* Ga5Al2As6Sb (#160): HSE06 hybrid DFT calculated largest energy gap near the Fermi level 0.649 eV, calculated energy gap between occupied and unoccupied states 0.649 eV
* Ag2HgSiS3Te(010) (#8), 4.0 Å film: vdW-DF3-opt1 electron affinity χ 4.12 eV